[r²SCAN+D4] Lu2O2Te (P-3m1, no. 164), under biaxial strain of -1% in the (10-10) plane: average volume per atom = 17.5 Å3/atom
[PET-OMAD-S (machine-learned potential)] Al5PSb4 (I-4, no. 82): average volume per atom = 27.1 Å3/atom
[BEEF-vdW] Ga3NPAs (Cm, no. 8): average volume per atom = 18.5 Å3/atom
[LDA] YSeI (Pmmn, no. 59), under biaxial strain of -1% in the (001) plane: average volume per atom = 32.6 Å3/atom